Computed values

TiFe6Si6 (space group P6/mmm) / r²SCAN (remark: doubtful: it includes the strain energy of another functional's geometry) / formation energy: -0.3 eV/atom